First-principles data

[r2SCAN+rVV10] NaRhO2(0001) [R-3m]/aluminum nitride (0001)A [P63mc] interface: interfacial work of separation = 1.80 J m-2, shortest interatomic distance across the interface = 2.02 Å, interfacial dipole = -2.53 eV
[r2SCAN+rVV10 with HSE06 band edges] 2D heterostructure PtSeS/molybdenum disulfide: CBM of the top layer relative to the bottom layer = -0.411 eV